DFT results

- clean Si0.75Ge0.25(001)-2×1, band of the Si-P stretch of PH2 bonded to Si (mixed with the motion of the slab's own bonds; one mode per cell) at the reacting site after the step PH3(g) → PH2* + H* (at the two atoms of one dimer (bare Si and bare Si)), 2.4 nm² cell: r²SCAN+rVV10 (remark: not checked against measurements; the product may have lower forms) infrared intensity (per cell, field normal to the surface) 2.5 km/mol
- splitting of chemisorbed CH₃CH₂CH₂ into adsorbed CH₃CH₂CH and a hydrogen adatom on Al-terminated Ni₂Al₃(101̄1): r²SCAN+rVV10//rev-vdW-DF2 (remark: not checked against measurements) reaction energy (each species adsorbed separately) 0.03 eV
- intermediate in the aqueous cleavage of the Si-F bond of Si(SiH3)3-F (a cluster model of silicon after a halogen's etch) by water, 6 further explicit waters, in pure water, associative path; at this point: adduct: B3LYP-D4/C-PCM Si-O distance (new bond) 1.924 Å
- surface reaction WO₂Cl₂* → WOCl₂* + O* on silicon-terminated tetragonal WSi₂(112) precovered with 4.0 N(CH₃)₂/nm², 1.24 nm² cell: rev-vdW-DF2 (remark: this method missed its lab check on clean surfaces' barriers; the surface itself rearranges; the layer rearranges into a higher form than its reference, and a lower one may exist) activation barrier from the adsorbed reactant 0.95 eV, energy of the transition state less that on the clean surface, both relative to the gas 1.31 eV
- a Si dangling bond (backed by two O and one Si) with added Br near the interface of SiO2 on Si0.75Ge0.25(110) strained to Si, 1.4 Å into the amorphous SiO2 from interface 1: hybrid DFT (HSE06) (remark: one site in one model; shallow levels aren't counted; a lower structure may be missing) stable charge across the gap of Si0.75Ge0.25 0.00 e
- MoO₂(HBr)(NH₂)Br_ads → MoO₂(NH₂)Br_ads + HBr_ads on Mo₂N(001) (β phase, Mo/N surface termination): rev-vdW-DF2 (remark: this method missed its lab check; the program warned about an electronic state; no saddle was found on the path) energy of the proposed path's top above the adsorbed reactant 0.28 eV
- low-cristobalite SiO₂(101) (single-silanol coverage: 4.9 nm⁻²), band of the O-H stretch of weakly hydrogen-bonded OH bonded to Si (the higher in wavenumber of 2 such; 2 modes per cell) at the reacting site before the step O-H* + SiMe3(NC4H8) → O-SiMe2(NC4H8)* + CH4, 1.6 nm² cell: DFT (PBEsol) (remark: such values missed their lab check in r2SCAN+rVV10) harmonic wavenumber (intensity-weighted mean) 3589 cm-1
- adsorbate-free AlN(101̄0), ordered monolayer of the amine C6H7N (R-NH2 → RNH2*, R = phenyl), 2.59 molecules per nm², 2 per cell: rev-vdW-DF2 (remark: not checked against measurements; protons moved, so the layer isn't quite the equation's product) reaction energy per molecule (from the uncoated surface and the gas, negative if favourable) -3.11 eV, reaction energy per area (from the uncoated surface and the gas, negative if favourable) -8.1 eV/nm²